Calculated properties

r2SCAN meta-GGA gives NaBiP4O12 in P2_1/c, No. 14 an electrons per atom (filled shells, Bi 6s) of 1.9, a band centre from the valence band top (filled shells, Bi 6s) of -7.13 eV, an electrons per atom (filled shells, Bi 6p) of 1.1, a band centre from the valence band top (filled shells, Bi 6p) of -4.61 eV, an electrons per atom (filled shells, P 3p) of 1.1 and a band centre from the valence band top (filled shells, P 3p) of -5.63 eV.
r2SCAN+U gives MnTi2GeO6 in R3, No. 146 an electrons per atom (filled shells, Mn 3d) of 5.1, a band centre from the valence band top (filled shells, Mn 3d) of -3.62 eV, an electrons per atom (filled shells, Ti 3d) of 1.9, a band centre from the valence band top (filled shells, Ti 3d) of -4.85 eV, an electrons per atom (filled shells, Ge 4s) of 1.6 and a band centre from the valence band top (filled shells, Ge 4s) of -5.27 eV.
r2SCAN meta-GGA gives MoCoNi4 in C2/m an electrons per atom (filled shells, Mo 4d) of 5.5, a band centre from the Fermi level (filled shells, Mo 4d) of -3.39 eV, an electrons per atom (filled shells, Co 3d) of 7.7, a band centre from the Fermi level (filled shells, Co 3d) of -2.96 eV, an electrons per atom (filled shells, Ni 3d) of 8.8 and a band centre from the Fermi level (filled shells, Ni 3d) of -2.27 eV.
r2SCAN meta-GGA gives Bi6Cr2O15 in Ccc2 an electrons per atom (filled shells, O 2p) of 4.8 and a band centre from the valence band top (filled shells, O 2p) of -2.22 eV.
r2SCAN+U gives Hg2Co2SF6 pyrochlore an electrons per atom (filled shells, Hg 5d) of 9.9, a band centre from the valence band top (filled shells, Hg 5d) of -6.59 eV, an electrons per atom (filled shells, Co 3d) of 7.1, a band centre from the valence band top (filled shells, Co 3d) of -2.27 eV, an electrons per atom (filled shells, S 3p) of 4.8 and a band centre from the valence band top (filled shells, S 3p) of -4.77 eV.
r2SCAN meta-GGA predicts that LiBiPt2O4 in P4/nmm, No. 129 has an electrons per atom (filled shells, O 2p) of 5.0 and a band centre from the valence band top (filled shells, O 2p) of -4.97 eV.
r2SCAN meta-GGA predicts that CrCo2Os in Cmcm, No. 63 has an electrons per atom (filled shells, Cr 3d) of 5.0, a band centre from the Fermi level (filled shells, Cr 3d) of -2.51 eV, an electrons per atom (filled shells, Co 3d) of 7.8, a band centre from the Fermi level (filled shells, Co 3d) of -2.45 eV, an electrons per atom (filled shells, Os 5d) of 7.0 and a band centre from the Fermi level (filled shells, Os 5d) of -3.42 eV.
r2SCAN meta-GGA predicts that KPrTiO4 in P4/nmm has an electrons per atom (filled shells, O 2p) of 4.9 and a band centre from the valence band top (filled shells, O 2p) of -1.75 eV.
r2SCAN meta-GGA predicts that Y3RhPt2Zn3 in P-62m, No. 189 has an electrons per atom (filled shells, Zn 3d) of 10 and a band centre from the Fermi level (filled shells, Zn 3d) of -7.31 eV.
r2SCAN+rVV10 predicts that Sr2ZnTe3 in Pnma, No. 62 has an electrons per atom (filled shells, Zn 3d) of 10, a band centre from the valence band top (filled shells, Zn 3d) of -6.87 eV, an electrons per atom (filled shells, Te 5s) of 1.9, a band centre from the valence band top (filled shells, Te 5s) of -10.40 eV, an electrons per atom (filled shells, Te 5p) of 5.3 and a band centre from the valence band top (filled shells, Te 5p) of -1.76 eV.
r2SCAN meta-GGA gives DyRhBi in P-62m, No. 189 an electrons per atom (filled shells, Bi 6p) of 3.4 and a band centre from the Fermi level (filled shells, Bi 6p) of -3.58 eV.
r2SCAN+rVV10 gives AuBiSb in P2_13, No. 198 an electrons per atom (filled shells, Sb 5s) of 1.8, a band centre from the Fermi level (filled shells, Sb 5s) of -9.22 eV, an electrons per atom (filled shells, Sb 5p) of 3.4 and a band centre from the Fermi level (filled shells, Sb 5p) of -3.15 eV.
r2SCAN meta-GGA gives Ca3Zn2In in P4/mmm, No. 123 an electrons per atom (filled shells, Zn 3d) of 10, a band centre from the Fermi level (filled shells, Zn 3d) of -7.20 eV, an electrons per atom (filled shells, In 5s) of 1.6, a band centre from the Fermi level (filled shells, In 5s) of -5.17 eV, an electrons per atom (filled shells, In 5p) of 2.9 and a band centre from the Fermi level (filled shells, In 5p) of -1.48 eV.
r2SCAN meta-GGA gives HfCuZn11 in C2/m, No. 12 an electrons per atom (filled shells, Hf 5d) of 3.9, a band centre from the Fermi level (filled shells, Hf 5d) of -2.14 eV, an electrons per atom (filled shells, Cu 3d) of 9.8, a band centre from the Fermi level (filled shells, Cu 3d) of -3.71 eV, an electrons per atom (filled shells, Zn 3d) of 10 and a band centre from the Fermi level (filled shells, Zn 3d) of -7.92 eV.
r2SCAN meta-GGA predicts that La2Au2Ge3 in Cmcm has an electrons per atom (filled shells, La 5d) of 2.2, a band centre from the Fermi level (filled shells, La 5d) of -2.77 eV, an electrons per atom (filled shells, La 4f) of 0.2, a band centre from the Fermi level (filled shells, La 4f) of -2.15 eV, an electrons per atom (filled shells, Au 5d) of 9.6 and a band centre from the Fermi level (filled shells, Au 5d) of -5.15 eV.
r2SCAN meta-GGA gives HfCo6Ga6 in Immm an electrons per atom (filled shells, Ga 4p) of 2.4 and a band centre from the Fermi level (filled shells, Ga 4p) of -4.16 eV.
r2SCAN meta-GGA gives Li4Hg in I4/m, No. 87 an electrons per atom (filled shells, Hg 5d) of 10 and a band centre from the Fermi level (filled shells, Hg 5d) of -7.50 eV.
r2SCAN+U predicts that AgNiF3 in R-3, No. 148 has an electrons per atom (filled shells, Ag 4d) of 9.9, a band centre from the valence band top (filled shells, Ag 4d) of -0.94 eV, an electrons per atom (filled shells, Ni 3d) of 8.1, a band centre from the valence band top (filled shells, Ni 3d) of -2.52 eV, an electrons per atom (filled shells, F 2p) of 5.7 and a band centre from the valence band top (filled shells, F 2p) of -4.01 eV.
r2SCAN meta-GGA gives Dy9Sb5O5 in P4/n an electrons per atom (filled shells, O 2p) of 4.9 and a band centre from the Fermi level (filled shells, O 2p) of -6.11 eV.
r2SCAN meta-GGA predicts that La2Ta3Si4 in P2_1/c, No. 14 has an electrons per atom (filled shells, La 5d) of 2.5, a band centre from the Fermi level (filled shells, La 5d) of -2.60 eV, an electrons per atom (filled shells, La 4f) of 0.2, a band centre from the Fermi level (filled shells, La 4f) of -1.83 eV, an electrons per atom (filled shells, Ta 5d) of 4.1 and a band centre from the Fermi level (filled shells, Ta 5d) of -2.13 eV.
r2SCAN meta-GGA predicts that YSn5 in Pmmn, No. 59 has an electrons per atom (filled shells, Y 4d) of 2.3, a band centre from the Fermi level (filled shells, Y 4d) of -2.28 eV, an electrons per atom (filled shells, Sn 5s) of 1.5, a band centre from the Fermi level (filled shells, Sn 5s) of -6.82 eV, an electrons per atom (filled shells, Sn 5p) of 2.4 and a band centre from the Fermi level (filled shells, Sn 5p) of -3.10 eV.
r2SCAN+rVV10 gives Ba8PN3Br4 in R-3m, No. 166 an electrons per atom (filled shells, Ba 5p) of 6.0, a band centre from the valence band top (filled shells, Ba 5p) of -12.76 eV, an electrons per atom (filled shells, P 3p) of 4.8, a band centre from the valence band top (filled shells, P 3p) of -0.79 eV, an electrons per atom (filled shells, N 2p) of 4.8 and a band centre from the valence band top (filled shells, N 2p) of -0.41 eV.
r2SCAN meta-GGA predicts that LiAg2GaF6 in P21/c has an electrons per atom (filled shells, Ag 4d) of 10, a band centre from the valence band top (filled shells, Ag 4d) of -0.39 eV, an electrons per atom (filled shells, Ga 4s) of 0.4, a band centre from the valence band top (filled shells, Ga 4s) of -6.89 eV, an electrons per atom (filled shells, Ga 4p) of 0.6 and a band centre from the valence band top (filled shells, Ga 4p) of -5.01 eV.
r2SCAN+rVV10 gives Ca2LaRu in Cmcm, No. 63 an electrons per atom (filled shells, La 5d) of 2.5, a band centre from the Fermi level (filled shells, La 5d) of -1.74 eV, an electrons per atom (filled shells, La 4f) of 0.3, a band centre from the Fermi level (filled shells, La 4f) of -1.61 eV, an electrons per atom (filled shells, Ru 4d) of 7.7 and a band centre from the Fermi level (filled shells, Ru 4d) of -1.81 eV.